First-principles data

At the r2SCAN with HSE06 band edges level, Pt on Zn's site in zinc-blende ZnS in F-43m shows a ZPL for capture of a valence-band hole (initial charge state -1) of 2.00 eV, a Franck-Condon shift d$_{FC}$ for capture of a hole by a center of charge -1 of 0.63 eV, an average phonon energy for hole capture in charge state -1 of 17 meV, a HR factor S, lower limit (h⁺ capture, charge state -1) of 36.3, a classical barrier ΔE$_{b}$ for non-radiative hole capture in the -1 charge state of 0.73 eV and an emission bandwidth at 300 K for hole capture by a center of charge -1 of 0.43 eV.

At the r2SCAN+rVV10 level, a single V adatom on clean TiN(100) (remark: this method missed its lab check on barriers; the program warned about an electronic state) shows a minimum activation energy for surface diffusion by hopping of 0.403 eV.

According to RPBE on rescaled PBEsol geometries, I atom adsorption on the (0001) surface of hexagonal Ru in P6$_{3}$/mmc (close-packed B step with a triangular microfacet, on unreconstructed stepped (01$\bar{1}$9) with terraces averaging 10.5 Å wide between alternating A- and B-type steps, one I every 8.1 Å along the step) (remark: the same calculation in r2SCAN+rVV10 missed its lab check) has an energy gain on moving from the preferred terrace site to the preferred step site (positive if more stable at the step) of 0.20 eV, a ΔE$_{step}$ per unit step length (I, terrace → step) of -24 meV/Å, a log10 of the step-to-terrace site occupancy ratio (most stable site of each, dilute Boltzmann estimate at 25 °C) of 3.3, a log10 of the step-to-terrace site occupancy ratio (most stable site of each, dilute Boltzmann estimate at 200 °C) of 2.1 and a log10 of the step-to-terrace site occupancy ratio (most stable site of each, dilute Boltzmann estimate at 400 °C) of 1.5.

At the rev-vdW-DF2 level, atomic F adsorbed on Si-terminated IrSi(011) (axes b < a < c) precovered with 5.1 F per nm² (cell cross-section 1.57 nm^2) (remark: the surface itself rearranges; the layer rearranges into a higher form than its reference, and a lower one may exist; an adsorbed state may be short-lived) shows a closest F(ads)–Si(surf) contact of 1.60 Å.

According to harmonic transition-state theory on r2SCAN+rVV10//rev-vdW-DF2, the reaction SiH3CH3* → CH3* + SiH3* on Ni/Si-terminated NiSi(111) precovered with 1.9 dmap per nm² (1.54 nm² cell, dmap: 1-dimethylamino-2-propoxide) (remark: the same calculation in rev-vdW-DF2 missed its lab check on clean surfaces' barriers; an adsorbed state may be short-lived; the layer has a lower arrangement that the search missed; a lower path, on which other bonds change too, may exist) has a 200 °C forward rate constant, log10(k/s⁻¹) of -5.1, a 300 °C forward rate constant, log10(k/s⁻¹) of -2.2 and a 400 °C forward rate constant, log10(k/s⁻¹) of -0.2.

According to r²SCAN, an Au-on-Ti substitution (AuTi) in hexagonal Ti$_{2}$AlN in P6$_{3}$/mmc (remark: not checked against measurements) has a solution energy of Au relative to bulk Au and bulk Ti of 2.87 eV.

At the HSE06 on r2SCAN geometries level, Mo_i at the 90° Shockley partial in cubic Si in Fd$\bar{3}$m (Burgers vector 1/6⟨112⟩, line along ⟨110⟩, glide plane (111), core structure: glide set, with the single-period reconstruction, one defect per 15.4 Å of line) (remark: the same calculation in r2SCAN missed its lab check; the clean core has a lower form, which was corrected for) shows a defect–dislocation binding energy for q = 0, positive for attraction of 0.63 eV and a defect–dislocation binding energy for q = +1, positive for attraction of 0.52 eV.

According to LAK on r2SCAN geometries, the nearest metal to an H on metal at an O vacancy holding two H (charge +2) in amorphous Ga-Zn oxide (Ga:Zn = 1:5) (remark: such values missed their lab check; a learned potential made the glass; some sites include a lasting rearrangement of the glass) has a gallium-71 quadrupolar coupling magnitude C_Q averaged across 4 sites where the atom is gallium of 9.8 MHz, a smallest absolute ⁷¹Ga NQCC (C_Q) across 4 sites where that atom is Ga of 7.3 MHz, a largest absolute ⁷¹Ga NQCC (C_Q) across 4 sites where that atom is Ga of 13.5 MHz and a 1σ width of the distribution of ⁷¹Ga quadrupolar coupling magnitudes C_Q over 4 sites where that atom is gallium of 2.8 MHz.

At the r²SCAN level, an extra Re atom in amorphous Ta4N (relaxed from the largest voids, mean over sites) (remark: not checked against measurements; a learned potential made the glass) shows a solution energy with respect to elemental bulk Re of -0.18 eV.

At the HSE level, V_GaH_3 near the interface of amorphous Al$_{2}$O$_{3}$ on amorphous InGaZnO$_{4}$ (a-InGaZnO$_{4}$ side of interface 1, d = 2.2 Å) (remark: one site in one model; a metastable level; the glass itself may hold the carrier; the passivant doesn't stay bonded at the defect; the defect moves or rebonds away from this site; includes a wider rearrangement of the stack; its depth differs with its charge; this method missed its lab check) shows an E(+1/0) − E$_{V}$, with E$_{V}$ of amorphous InGaZnO$_{4}$ of 0.77 eV.

At the PBEsol on HSE06 geometries level, the Cu-Ca pair (Cu$_{i}$–Ca$_{Hf}$) in monoclinic HfO$_{2}$ (charge +2, spin 1/2, about C1 symmetry, nucleus: Hf with 7 O at 2.04 to 2.23 Å, 2.1 Å from the atom with the most spin) (remark: the isotropic part lacks core polarization) shows an A$_{iso}$(¹⁷⁷Hf) of -11.5 MHz and a ¹⁷⁷Hf anisotropic hyperfine parameter b (A∥ = a + 2b) of -0.38 MHz.

At the r²SCAN level, an O atom (bonded to 3 In; 3.16 Å from the defect) at interstitial H (charge -1; as a hydroxyl; nearest metals Zn at 2.5 Å, Zn at 2.5 Å, In at 2.6 Å, In at 2.9 Å and In at 3.1 Å) in amorphous In-Zn-O with In:Zn = 1:1 (remark: such values missed their lab check; a learned potential made the glass; it may ionize in a larger cell; metals trap two of the electrons, and in HSE06 such forms are almost never as stable as charge +1; includes a lasting rearrangement of the glass) shows a ¹⁷O NMR quadrupolar coupling parameter C_Q of 4.60 MHz and a quadrupolar asymmetry of 0.55.

At the HISS level, N-doped amorphous Ga-Zn-O (one N_O, Ga:Zn = 1:2) (remark: a learned potential made the glass; not checked against measurements, and a related check on crystals missed) shows a std. dev. of ΔE$_{r}$ among sites (O vacancy filling, reactant ½N$_{2}$, charge state 0 to -1, Fermi level at the CB minimum) of 0.48 eV and a std. dev. of ΔE$_{r}$ among sites (O vacancy filling, reactant ½N$_{2}$, charge state +2 to -1, Fermi level at the CB minimum) of 0.69 eV.

At the TASK on r2SCAN geometries level, β-Ga$_{2}$O$_{3}$ (space group C2/m) doped with 3.2×10²¹ cm⁻³ Pb (8.33% substitution on the Ga sublattice) (dopants: neutral and periodic, site neighbors: 6 O, lattice: undoped r2SCAN, site symmetry: m, SOC: off) (remark: not checked against measurements) shows a theoretical undoped host band gap of 4.060 eV.

According to RPBE//rev-vdW-DF2, SiH$_{2}$CH$_{3}$ on the Si-terminated (112) surface of tetragonal MoSi$_{2}$ bearing 1.8 C$_{6}$H$_{6}$ species per nm² (cell cross-section 1.65 nm^2) (remark: the same calculation in rev-vdW-DF2 missed its lab check on clean surfaces) has a formation energy relative to CH$_{4}$(g), SiH$_{4}$(g) and H$_{2}$(g) of 0.26 eV.

According to HSE06-D3(BJ)//r2SCAN+rVV10, the reaction Hf(acnac)* + 3 F* → Hf vacancy + HfF3(acnac)(g) (acnac = 4-iminopent-2-en-2-olate) at a top Hf atom (originally bonded to 6 F; already out on the surface, 6.3 Å from its lattice site) on fluorinated ($\bar{1}$11)-oriented slab of monoclinic HfO$_{2}$ with 18.3 × 10¹⁴ fluorine atoms per cm² (for a reconstructed variant of the surface, lateral cell area 1.31 nm²) (remark: not checked against measurements; the surface has many rebuilt forms, and lower ones may exist; the surface is metastable, as it has a lower form) has an E$_{des}$ of the etch product of 3.01 eV.

According to PBEsol on HSE06 geometries, a Re-on-Si substitution (ReSi) in low quartz (SiO$_{2}$) (+1 charge state, S = 1, near-C2 symmetry) has a summed spin population Σρ(O) of 0.68 electrons, a summed spin population Σρ(Re) of 1.28 electrons and a summed spin population Σρ(Si) of 0.04 electrons.

According to LAK on r2SCAN geometries, a Ga atom (bonded to 4 O at 1.79 to 1.88 Å) (the higher in coupling of 2 such) in amorphous Ga-Zn-O with Ga:Zn = 2:1 (melt-quench model no. 4, without defects) (remark: such values missed their lab check; a learned potential made the glass) has a C_Q (e²qQ/h) of ⁷¹Ga of -15.1 MHz.

At the r2SCAN+rVV10 level, the reaction H(g) + NH2* → NH* + H2(g) (abstraction by a radical) at a surface Si atom on otherwise H-covered cubic SiC(001)-2×1 (3C polytype) (H on an adjacent Si, 1.52 nm² surface cell) shows a zero-point vibrational contribution to the energy of the activated complex, relative to the separated reactants of -0.04 eV and a ZPE contribution to the overall reaction energy, with reactants and products both at infinite separation of -0.06 eV.

According to harmonic transition-state theory on r2SCAN+rVV10//rev-vdW-DF2, the surface reaction SiHCl$_{3}$(ads) → SiCl$_{3}$(ads) + H(ads) on ScSi(010) with mixed Sc/Si termination (c < a < b) (remark: the same calculation in rev-vdW-DF2 missed its lab check on barriers; the path may rise further; it probably has a faster way to split; only an estimate, as no saddle converged; a reactant or product has no intact minimum; further bonds break past the saddle) has a log10(k$_{rev}$/s⁻¹) at 300 °C, per site at unit coverages of 13.1.

According to LAK on r2SCAN geometries, a Zn atom (bonded to 4 O; 2.41 Å from the defect) at interstitial H (charge +1; as a hydroxyl; nearest metals Zn at 2.4 Å, Zn at 2.4 Å, Zn at 2.5 Å, Zn at 2.6 Å and Zn at 2.7 Å) in amorphous In-Zn-O with In:Zn = 1:5 (remark: such values missed their lab check; a learned potential made the glass; includes a lasting rearrangement of the glass; the sign means little, as η is near 1) has a ⁶⁷Zn quadrupole coupling C_Q (eQV_zz/h) of -25.6 MHz.

At the LAK with a full core hole on r2SCAN geometries level, an O atom (neighbours Ga at 1.79 Å (which has 4 O), In at 2.10 Å (6 O), In at 2.13 Å (6 O)) in amorphous In-Ga-O with In:Ga = 2:1 (melt-quench model no. 3, without defects, 1 eV smearing, energy calibration from the experimental ZnO peak position) (remark: such values missed their lab check; a learned potential made the glass) shows an E$_{onset}$ (O K-edge, σ = 0.25 Mb) of 532.04 eV, a normalized first moment of the O K-edge XAS spectrum over 528–548 eV of 538.56 eV, a X-ray absorption peak energy E$_{p}$ (O K edge, 1st of 3 peaks) of 534.3 eV, a hν at the 2nd of 3 O K-edge absorption maxima of 537.6 eV and an energy position of peak 3 of 3 in the O K-edge absorption spectrum of 543.8 eV.

According to r2SCAN+rVV10, the reaction Cd(acac)2* → Cd vacancy + Cd(acac)2(g) at a top Cd atom (originally bonded to 7 F) on CdF$_{2}$ surface with (111) orientation (1.50 nm^2 surface supercell) (remark: not checked against measurements) has an E$_{des}$ of the etch product of 3.90 eV.

According to LAK on r2SCAN geometries, an O atom (bonded to 2 Ga and 1 Zn; 2.60 Å from the defect) at interstitial H (charge -1; as H on metal; nearest metals Ga at 1.7 Å, In at 1.8 Å, Zn at 3.0 Å, In at 3.0 Å and Zn at 3.1 Å) in amorphous InGaZnO_x (In/Ga/Zn molar ratio 2/1/2) (remark: such values missed their lab check; a learned potential made the glass; usually not the lowest form at this charge; includes a lasting rearrangement of the glass) has a ¹⁷O NMR quadrupolar coupling parameter C_Q of 4.02 MHz.